Simulation summary

At the r2SCAN level, Pb4Sn2Sb2O13 [Imm2, No. 44] shows an effective mass of electrons of 0.31 m0. According to r²SCAN+U+rVV10, Tl3CoBr5 [I4/mcm, No. 140] has a magnitude of the Co spin magnetic moment with spin-orbit coupling of 2.58 Bohr magnetons. According to r2SCAN, BaMgIn11 [C2/m, No. 12] has an ε′(633 nm) of -31 and an imaginary dielectric function ε2(633 nm) of 25. According to r²SCAN+U+rVV10, NaMnBr5 [P-1] has a magnetic polarization J of 0.18 T. According to r²SCAN+rVV10, Ac2SnAt2 [R-3m, No. 166] has a number of 6d electrons per actinium atom in filled states of 1.9, an actinium 6d band centre (filled states only, valence band top at zero) of -2.09 eV, a number of 5f electrons per actinium atom in filled states of 0.3, an actinium 5f band centre (filled states only, valence band top at zero) of -1.90 eV, a number of 5s electrons per tin atom in filled states of 1.3 and a tin 5s band centre (filled states only, valence band top at zero) of -6.17 eV. At the r2SCAN level, HfPd6Cu5 [Cmmm, No. 65] shows a CIE L* of 80, an a* value of 2, a yellowness (b*) of -2 and a CIELAB chroma C* of 3. According to r2SCAN, Li2Ag4P6O18·2H2O [P-1] has a hole mass 16° off the c-axis of 6.5 m0 and a hole effective mass at 21° from the normal to the ac plane of 16 m0. At the r2SCAN level, Sb2OSe2 [Cmc21] shows a computed Eg^dir of 0.88 eV and a computed band gap with SOC of 0.40 eV.